First-principles data

| Crystal | System | Method | Remark | Reaction energy (from the free gas and the empty glass, negative if favourable) [eV] |
|---|---|---|---|---|
| hydrogenated amorphous silicon carbide (a-SiC:H, 42 at.% H, Si₄₀C₄₄H₆₀ cell) | reaction Si-Si + CH3OH → Si-OCH3 + H-Si of one molecule with one Si-Si bond, bond length 2.4 Å, site chosen for a low transition state and low product, attacked atom Si (3 C, 1 Si), leaving atom Si (3 C, 1 Si, at 96°, 101° and 118° to the bond) | r2SCAN+rVV10 | this method missed its lab check on reaction energies; the glass is a bond-switching model | -0.40 |